First-principles data

Pb4Zr3TiO12 (Pm) was studied in r2SCAN, where its pressure derivative of the band gap equals -4.6 meV/GPa, its theoretical volumetric deformation potential of the energy gap equals 0.57 eV and its inverse volume compressibility equals 123 GPa.

LiAgGa$_{2}$Se$_{4}$ (#82) was studied in r2SCAN, where its pressure derivative of the band gap equals 82.0 meV/GPa, its theoretical volumetric deformation potential of the energy gap equals -3.87 eV, its theoretical volume deformation potential of the minimum direct band gap equals -3.87 eV and its inverse volume compressibility equals 47.2 GPa.

SrP$_{2}$ (#14) was studied in r2SCAN, where its pressure derivative of the band gap equals -56.3 meV/GPa, its theoretical volumetric deformation potential of the energy gap equals 2.34 eV, its theoretical volume deformation potential of the minimum direct band gap equals 2.39 eV and its inverse volume compressibility equals 41.6 GPa.

Within r2SCAN, Sr$_{2}$PdSnO$_{6}$ (#14) is found to have a pressure derivative of the band gap of 20.2 meV/GPa, a theoretical volumetric deformation potential of the energy gap of -3.22 eV, a theoretical volume deformation potential of the minimum direct band gap of -3.15 eV and an inverse volume compressibility of 159 GPa.

Within r2SCAN+U, Cs2CrCl5·4H2O (C2/c) is found to have a pressure derivative of the band gap of 60.1 meV/GPa, a theoretical volumetric deformation potential of the energy gap of -0.84 eV, a theoretical volume deformation potential of the minimum direct band gap of -0.44 eV, a normalized volume derivative of the magnetic moment, (V/M)(dM/dV) of 0.01 and an inverse volume compressibility of 14.0 GPa.

Cu$_{2}$RuO$_{5}$ (#99) was studied in r2SCAN+rVV10, where its pressure derivative of the band gap equals -0.9 meV/GPa, its theoretical volumetric deformation potential of the energy gap equals 0.01 eV, its theoretical volume deformation potential of the minimum direct band gap equals -0.03 eV, its normalized volume derivative of the magnetic moment, (V/M)(dM/dV) equals 0.03 and its inverse volume compressibility equals 16.3 GPa.

Within r2SCAN+U, K$_{2}$Mn(SO$_{4}$)F$_{3}$ (#14) is found to have a pressure derivative of the band gap of -5.6 meV/GPa, a theoretical volumetric deformation potential of the energy gap of 0.19 eV, a theoretical volume deformation potential of the minimum direct band gap of 0.26 eV, a normalized volume derivative of the magnetic moment, (V/M)(dM/dV) of 0.08 and an inverse volume compressibility of 33.0 GPa.

Within r2SCAN, BaAgScS3 (Pnma) is found to have a pressure derivative of the band gap of -17.4 meV/GPa, a theoretical volumetric deformation potential of the energy gap of 0.98 eV, a theoretical volume deformation potential of the minimum direct band gap of 0.98 eV and an inverse volume compressibility of 56.5 GPa.

Within r2SCAN+U, Mg$_{6}$NiFeO$_{8}$ (#47) is found to have a pressure derivative of the band gap of 2.4 meV/GPa, a theoretical volumetric deformation potential of the energy gap of -0.42 eV, a normalized volume derivative of the magnetic moment, (V/M)(dM/dV) of 0.10 and an inverse volume compressibility of 173 GPa.

CuTeSeCl (#14) was studied in r2SCAN+rVV10, where its pressure derivative of the band gap equals -30.0 meV/GPa, its theoretical volumetric deformation potential of the energy gap equals 0.63 eV, its theoretical volume deformation potential of the minimum direct band gap equals 0.20 eV and its inverse volume compressibility equals 20.9 GPa.

Ca[B(OH)4]2 (P-1) was studied in r2SCAN+rVV10, where its pressure derivative of the band gap equals 116 meV/GPa, its theoretical volumetric deformation potential of the energy gap equals -5.69 eV, its theoretical volume deformation potential of the minimum direct band gap equals -5.51 eV and its inverse volume compressibility equals 49.0 GPa.

Within r2SCAN+U, NiRhTaO$_{6}$ (#102) is found to have a pressure derivative of the band gap of -13.1 meV/GPa, a theoretical volumetric deformation potential of the energy gap of 2.65 eV, a theoretical volume deformation potential of the minimum direct band gap of 2.36 eV, a normalized volume derivative of the magnetic moment, (V/M)(dM/dV) of 0.76 and an inverse volume compressibility of 203 GPa.

C$_{9}$H$_{14}$Cl$_{3}$HgN (#40) was studied in r2SCAN+rVV10, where its pressure derivative of the band gap equals -108 meV/GPa, its theoretical volumetric deformation potential of the energy gap equals 1.34 eV, its theoretical volume deformation potential of the minimum direct band gap equals 1.26 eV and its inverse volume compressibility equals 12.3 GPa.

Within r2SCAN+rVV10, SrSn$_{3}$S$_{4}$ (#6) is found to have a pressure derivative of the band gap of -71.4 meV/GPa, a theoretical volumetric deformation potential of the energy gap of 2.88 eV, a theoretical volume deformation potential of the minimum direct band gap of 1.34 eV and an inverse volume compressibility of 40.3 GPa.

CuSeF$_{6}$ (#2) was studied in r2SCAN, where its pressure derivative of the band gap equals 64.4 meV/GPa, its theoretical volumetric deformation potential of the energy gap equals -1.36 eV, its theoretical volume deformation potential of the minimum direct band gap equals -1.01 eV, its normalized volume derivative of the magnetic moment, (V/M)(dM/dV) equals -0.21 and its inverse volume compressibility equals 21.1 GPa.

Within r2SCAN+rVV10, copper(I) dicyanamide (#63) is found to have a pressure derivative of the band gap of -139 meV/GPa, a theoretical volumetric deformation potential of the energy gap of 2.59 eV, a theoretical volume deformation potential of the minimum direct band gap of 3.10 eV and an inverse volume compressibility of 18.7 GPa.

Li$_{16}$Nb$_{2}$ON$_{8}$ (#148) was studied in r2SCAN, where its pressure derivative of the band gap equals 6.4 meV/GPa, its theoretical volumetric deformation potential of the energy gap equals -0.56 eV, its theoretical volume deformation potential of the minimum direct band gap equals -0.80 eV and its inverse volume compressibility equals 86.6 GPa.

Within r2SCAN, Y$_{4}$Al$_{4}$O$_{11}$ (#6) is found to have a pressure derivative of the band gap of 7.8 meV/GPa, a theoretical volumetric deformation potential of the energy gap of -1.46 eV, a theoretical volume deformation potential of the minimum direct band gap of -1.65 eV and an inverse volume compressibility of 188 GPa.

Sr$_{2}$BiCoO$_{6}$ (#87) was studied in r2SCAN+U, where its pressure derivative of the band gap equals -3.0 meV/GPa, its theoretical volumetric deformation potential of the energy gap equals 0.39 eV, its theoretical volume deformation potential of the minimum direct band gap equals 0.39 eV, its normalized volume derivative of the magnetic moment, (V/M)(dM/dV) equals 0.06 and its inverse volume compressibility equals 132 GPa.

Within r2SCAN+U+rVV10, Rb$_{2}$VBr$_{6}$ (#71) is found to have a pressure derivative of the band gap of -55.5 meV/GPa, a theoretical volumetric deformation potential of the energy gap of 1.00 eV, a theoretical volume deformation potential of the minimum direct band gap of 0.93 eV, a normalized volume derivative of the magnetic moment, (V/M)(dM/dV) of 0.11 and an inverse volume compressibility of 18.1 GPa.

C$_{22}$H$_{42}$Si$_{2}$ (#2) was studied in r2SCAN+rVV10, where its pressure derivative of the band gap equals -159 meV/GPa, its theoretical volumetric deformation potential of the energy gap equals 1.51 eV, its theoretical volume deformation potential of the minimum direct band gap equals 1.51 eV and its inverse volume compressibility equals 9.5 GPa.

ScHSe (P-6m2) was studied in r2SCAN, where its pressure derivative of the band gap equals -5.9 meV/GPa, its theoretical volumetric deformation potential of the energy gap equals 0.58 eV, its theoretical volume deformation potential of the minimum direct band gap equals 0.58 eV and its inverse volume compressibility equals 98.6 GPa.

Within r2SCAN, BaTiOF4 (#57) is found to have a pressure derivative of the band gap of 19.9 meV/GPa, a theoretical volumetric deformation potential of the energy gap of -1.13 eV, a theoretical volume deformation potential of the minimum direct band gap of -1.13 eV and an inverse volume compressibility of 56.8 GPa.

Within r2SCAN+U+rVV10, potassium hexachloromolybdate(III) (#14) is found to have a pressure derivative of the band gap of 30.4 meV/GPa, a theoretical volumetric deformation potential of the energy gap of -0.68 eV, a theoretical volume deformation potential of the minimum direct band gap of -0.78 eV, a normalized volume derivative of the magnetic moment, (V/M)(dM/dV) of 0.04 and an inverse volume compressibility of 22.4 GPa.